Calculated properties

compound; system; method; remark; Maxwell-averaged electron ionisation rate coefficient ⟨σv⟩ at T_e = 2 eV [m³/s]; Maxwell-averaged electron ionisation rate coefficient ⟨σv⟩ at T_e = 3 eV [m³/s]; Maxwell-averaged electron ionisation rate coefficient ⟨σv⟩ at T_e = 5 eV [m³/s]; Maxwell-averaged electron ionisation rate coefficient ⟨σv⟩ at T_e = 10 eV [m³/s]
gaseous RhF6; name: rhodium hexafluoride; binary-encounter-Bethe (BEB) theory on G0W0 levels//ωB97X-D3(BJ); not checked against measurements; 2.5e-17; 4.5e-16; 5.6e-15; 4.6e-14
gaseous Ir(OH)3; name: trihydroxoiridium; binary-encounter-Bethe (BEB) theory on G0W0 levels//ωB97X-D3(BJ); not checked against measurements; 5.4e-16; 3.6e-15; 2e-14; 9.3e-14
gaseous BrF4; name: bromine tetrafluoride; binary-encounter-Bethe (BEB) theory on G0W0 levels//ωB97X-D3(BJ); not checked against measurements; 2.7e-17; 4.2e-16; 4.6e-15; 3.6e-14
gaseous Ni(CO); name: carbonylnickel; binary-encounter-Bethe (BEB) theory on G0W0 levels//ωB97X-D3(BJ); not checked against measurements; 6.7e-16; 3.4e-15; 1.5e-14; 6.1e-14
gaseous RuO3; name: ruthenium trioxide; binary-encounter-Bethe (BEB) theory on G0W0 levels//ωB97X-D3(BJ); not checked against measurements; 9.7e-17; 1e-15; 8.1e-15; 4.9e-14
gaseous In(OMe)3; name: trimethoxoindium; binary-encounter-Bethe (BEB) theory on G0W0 levels//ωB97X-D3(BJ); not checked against measurements; 3.8e-16; 3.2e-15; 2.2e-14; 1.2e-13
gaseous Mo(EtCp); name: (ethylcyclopentadienyl)molybdenum; binary-encounter-Bethe (BEB) theory on G0W0 levels//ωB97X-D3(BJ); not checked against measurements; 2.8e-15; 1.3e-14; 5.7e-14; 2.2e-13
gaseous WI3; name: tungsten triiodide; binary-encounter-Bethe (BEB) theory on G0W0 levels//ωB97X-D3(BJ); not checked against measurements; 1.4e-15; 9.5e-15; 5e-14; 2.1e-13
gaseous SnMe2(OH); name: hydroxodimethyltin; binary-encounter-Bethe (BEB) theory on G0W0 levels//ωB97X-D3(BJ); not checked against measurements; 5.2e-16; 3.4e-15; 2e-14; 9.6e-14
gaseous WO2F2; name: difluorodioxotungsten; binary-encounter-Bethe (BEB) theory on G0W0 levels//ωB97X-D3(BJ); not checked against measurements; 4.9e-17; 6.6e-16; 6.3e-15; 4.4e-14
gaseous CF3CO; name: trifluoroacetyl radical; binary-encounter-Bethe (BEB) theory on G0W0 levels//ωB97X-D3(BJ); not checked against measurements; 4.4e-17; 4.6e-16; 4.2e-15; 3.2e-14
gaseous Sn(hmds); name: (bis(trimethylsilyl)amido)tin; binary-encounter-Bethe (BEB) theory on G0W0 levels//ωB97X-D3(BJ); not checked against measurements; 2.2e-15; 1.2e-14; 5.9e-14; 2.7e-13
gaseous RhCp(C4H6); name: (butadiene)(cyclopentadienyl)rhodium; binary-encounter-Bethe (BEB) theory on G0W0 levels//ωB97X-D3(BJ); not checked against measurements; 1.8e-15; 1.1e-14; 5.4e-14; 2.4e-13
gaseous NiCl2(NCMe); name: (acetonitrile)dichloronickel; binary-encounter-Bethe (BEB) theory on G0W0 levels//ωB97X-D3(BJ); not checked against measurements; 3.7e-16; 3.2e-15; 2.1e-14; 1.1e-13
gaseous Ti(OtBu)4; name: tetrakis(tert-butoxo)titanium; binary-encounter-Bethe (BEB) theory on G0W0 levels//ωB97X-D3(BJ); not checked against measurements; 1.1e-15; 9.8e-15; 6.9e-14; 3.8e-13
gaseous InMe2(iPr-amd); name: (N,N'-diisopropylacetamidinato)dimethylindium; binary-encounter-Bethe (BEB) theory on G0W0 levels//ωB97X-D3(BJ); not checked against measurements; 1.2e-15; 8.7e-15; 5.4e-14; 2.7e-13
gaseous AgO; name: silver monoxide; binary-encounter-Bethe (BEB) theory on G0W0 levels//ωB97X-D3(BJ); not checked against measurements; 2.5e-16; 1.9e-15; 1.1e-14; 5.4e-14
gaseous Zr(NHMe)(NMe2)3; name: tris(dimethylamido)(methylamido)zirconium; binary-encounter-Bethe (BEB) theory on Hartree-Fock orbitals with an ωB97M-V threshold; not checked against measurements; 1.2e-15; 7.8e-15; 4.5e-14; 2.2e-13
gaseous AlH(iBu); name: hydrido(isobutyl)aluminium; binary-encounter-Bethe (BEB) theory on G0W0 levels//ωB97X-D3(BJ); not checked against measurements; 8e-16; 4.9e-15; 2.7e-14; 1.3e-13